{"formula": "6H-carborundum", "case": "F substitutional on C (F_C) (site 1 of 3), 1/24 substitution", "xc": "PBE0", "remark": "doubtful: the cell, or its vacuum, may be too small for this result", "calculated widest gap near the Fermi level [eV]": 1.918, "experiment": "undoped SiC (6H, P63mc): band gap 3.0 eV (300 K)"}
{"formula": "LiNbO2", "sg": "P63/mmc", "case": "Co substituting for Li, 1 in 8", "xc": "DFT-HSE06", "calculated widest gap near the Fermi level [eV]": 1.886, "calculated gap between filled and empty levels [eV]": 1.886, "net spin moment of the cell [μB]": 2, "largest spin moment on one atom [μB]": 1.926}
{"formula": "Ruddlesden-Popper dibarium stannate", "case": "C substitutional on O (C_O) (next to 1 Sn), 12.5% C doping", "xc": "DFT-PBEsol", "calculated widest gap near the Fermi level [eV]": 0.287, "calculated gap between filled and empty levels [eV]": 0.287}
{"formula": "Au4Tl2S3", "sg": "Pmmn", "case": "Pb substitutional on Au (Pb_Au) (site 2 of 2), 1/16 substitution", "xc": "DFT-HSE06", "calculated widest gap near the Fermi level [eV]": 1.276, "calculated gap between filled and empty levels [eV]": 0.000, "experiment": "undoped Au4Tl2S3 (phase not stated): band gap 1.63 eV (direct)"}
{"formula": "La3CuSiS7", "sg": "P63", "xc": "DFT-HSE06", "calculated widest gap near the Fermi level [eV]": 2.679, "calculated gap between filled and empty levels [eV]": 2.679}
{"formula": "ZnMg2S3", "sg": "Cc", "case": "Cd substitutional on Zn (Cd_Zn), 1/6 substitution", "xc": "DFT-r2SCAN", "calculated widest gap near the Fermi level [eV]": 3.493, "calculated gap between filled and empty levels [eV]": 3.493}
{"formula": "HgZn6Te7", "sg": "P1", "case": "neutral Zn-on-Te antisite (site 6 of 7), 28-atom cell", "xc": "DSH", "calculated widest gap near the Fermi level [eV]": 0.779, "calculated gap between filled and empty levels [eV]": 0.779}
{"formula": "LN-type zinc metatitanate", "case": "In substitutional on Ti (In_Ti), 1/14 substitution", "xc": "optB88-vdW", "calculated widest gap near the Fermi level [eV]": 2.925, "calculated gap between filled and empty levels [eV]": 0.000, "experiment": "undoped ZnTiO3 (R-3): band gap 3.1 eV"}
{"formula": "2H delafossite copper(I) aluminate", "case": "Li substitutional on Cu (Li_Cu), 1/8 substitution", "xc": "DFT-HSE06", "calculated widest gap near the Fermi level [eV]": 3.494, "calculated gap between filled and empty levels [eV]": 3.494}
{"formula": "Ca3Al3Si2TaO14", "sg": "P321", "case": "Cd substituting for Al, 1 in 9", "xc": "RS-DDH", "calculated widest gap near the Fermi level [eV]": 5.027, "calculated gap between filled and empty levels [eV]": 2.414, "net spin moment of the cell [μB]": 1, "largest spin moment on one atom [μB]": 0.342}
{"formula": "ZnMgS2", "sg": "I-42d", "xc": "GW (G₀W₀@r2SCAN)", "calculated widest gap near the Fermi level [eV]": 4.209, "calculated gap between filled and empty levels [eV]": 4.209}
{"formula": "Mg2STe", "sg": "I-42d", "xc": "DFT-HSE06", "calculated widest gap near the Fermi level [eV]": 3.354, "calculated gap between filled and empty levels [eV]": 3.354}